* 1:2 ordered perovskite barium magnesium niobium oxide, nitrogen dopant on an oxygen site, crystallographic site 3e, x/a = 0.5, y/b = 0, z/c = 0: DD-RSH-CAM triple donor level (+3/+2) above E_v 0.82 eV, triple donor level (+3/+2) below E_c 4.56 eV, acceptor level (0/−1) above E_v 2.61 eV, acceptor level (0/−1) below E_c 2.77 eV
* monoclinic manganese metagermanate(110) surface, terminated by O over Mn, from the bulk band edges: DFT-HSE06 ionization energy 6.54 eV